Simulation summary

SmZrF7 (No. 14)
functional: r²SCAN
static ε_r: 7.5